{"formula": "BeCu/AlN(000-1) interface", "xc": "r²SCAN", "interface energy [J/m²]": 1.78}
{"formula": "WC/InP(100) interface", "xc": "r²SCAN", "interface energy [J/m²]": 2.18}
{"formula": "ErBi/Si(100) interface", "xc": "r²SCAN", "interface energy [J/m²]": 0.80}
{"formula": "TiIr/4H-SiC(0001) interface", "xc": "r²SCAN", "interface energy [J/m²]": 1.48}
{"formula": "ScNi2/AlGaN2(0001) interface", "xc": "r²SCAN", "interface energy [J/m²]": 0.30}
{"formula": "W2B/GaN(10-10) interface", "xc": "r²SCAN", "interface energy [J/m²]": 2.47}
{"formula": "Ti on H-terminated diamond(110)", "xc": "r²SCAN", "interface energy [J/m²]": 1.27}
{"formula": "ErAu2 on c-BN(001)", "xc": "r²SCAN", "interface energy [J/m²]": 3.86}